First-principles data

Task: estimate the r²SCAN+rVV10 result for wurtzite GaN with Be on 8.33% of the cation sites and Hf on 8.33% of the cation sites (stress-free, one quasi-random Ga40Be4Hf4N48 cell).
Answer: mean Born effective charge of N (perpendicular to c) -2.66 e and mean Born effective charge of N (along c) -2.83 e